DFT results

Task: estimate the r2SCAN result for monoclinic SrPd$_{2}$InSn (space group P2$_{1}$/m).
Answer: minimum palladium–tin bond distance d$_{min}$ 2.64 angstrom, minimum palladium–indium bond distance d$_{min}$ 2.74 angstrom and minimum strontium–palladium bond distance d$_{min}$ 3.29 angstrom

Q: What does r2SCAN+U give for tetragonal BaCeO$_{2}$Cl (space group P4mm)?
A: The minimum cerium–oxygen bond distance d$_{min}$ is 2.31 angstrom, the minimum barium–oxygen bond distance d$_{min}$ is 2.61 angstrom and the minimum cerium–chlorine bond distance d$_{min}$ is 2.95 angstrom.

Q: What does r2SCAN give for monoclinic RhIrGe$_{4}$ (space group C2/c)?
A: The minimum rhodium–germanium bond distance d$_{min}$ is 2.55 angstrom and the minimum iridium–germanium bond distance d$_{min}$ is 2.56 angstrom.

Q: What does r2SCAN give for TaFe4Rh (space group F-43m)?
A: The distance between nearest iron atoms is 2.39 angstrom, the minimum iron–rhodium bond distance d$_{min}$ is 2.81 angstrom and the minimum tantalum–iron bond distance d$_{min}$ is 2.81 angstrom.

Q: What does r2SCAN give for rhombohedral Ca$_{3}$MgZn$_{8}$ (space group R3m)?
A: The distance between nearest zinc atoms is 2.69 angstrom, the minimum magnesium–zinc bond distance d$_{min}$ is 3.10 angstrom and the minimum calcium–zinc bond distance d$_{min}$ is 3.13 angstrom.

Q: What does r2SCAN+U give for Ca2TaVO6 (space group P-1)?
A: The minimum tantalum–oxygen bond distance d$_{min}$ is 1.96 angstrom, the minimum vanadium–oxygen bond distance d$_{min}$ is 1.98 angstrom and the minimum calcium–oxygen bond distance d$_{min}$ is 2.34 angstrom.

Task: estimate the r2SCAN+U result for rhombohedral K$_{2}$PuW$_{3}$O$_{12}$ (space group R-3m).
Answer: minimum tungsten–oxygen bond distance d$_{min}$ 1.89 angstrom, minimum plutonium–oxygen bond distance d$_{min}$ 2.22 angstrom and minimum potassium–oxygen bond distance d$_{min}$ 2.81 angstrom

Task: estimate the r2SCAN+U+rVV10 result for monoclinic Tl$_{3}$Co$_{2}$Cl$_{8}$ (space group C2/m).
Answer: minimum cobalt–chlorine bond distance d$_{min}$ 2.22 angstrom and minimum thallium–chlorine bond distance d$_{min}$ 3.00 angstrom

Task: estimate the r2SCAN result for orthorhombic Sr$_{6}$MgAg$_{5}$ (space group Immm).
Answer: minimum strontium–silver bond distance d$_{min}$ 3.31 angstrom and minimum strontium–magnesium bond distance d$_{min}$ 3.47 angstrom

Task: estimate the r2SCAN+rVV10 result for In2NpBr6 (space group P21/c).
Answer: minimum neptunium–bromine bond distance d$_{min}$ 2.76 angstrom and minimum indium–bromine bond distance d$_{min}$ 3.27 angstrom

Q: What does r2SCAN give for orthorhombic Li$_{2}$AgPS$_{4}$ (space group Pmn2$_{1}$)?
A: The minimum phosphorus–sulfur bond distance d$_{min}$ is 2.05 angstrom, the minimum lithium–sulfur bond distance d$_{min}$ is 2.40 angstrom and the minimum silver–sulfur bond distance d$_{min}$ is 2.55 angstrom.

Q: What does r2SCAN give for orthorhombic Rh$_{5}$AgZn$_{6}$ (space group Immm)?
A: The minimum rhodium–zinc bond distance d$_{min}$ is 2.55 angstrom and the minimum silver–zinc bond distance d$_{min}$ is 2.65 angstrom.